First-principles data

With PBE+SOC, we obtain for MgO [F-43m] a computed smallest valence-to-conduction band gap at the same k-point of 3.462 eV. Experiment gives MgO (rocksalt, Fm-3m) a band gap of 7.5 eV (approximate value).
Calculations on an ultrathin sheet of Ge4Te3S (in-plane εxx = εyy = +0.8%) with DFT (PBE) yield a computed smallest valence-to-conduction band gap at the same k-point of 1.040 eV.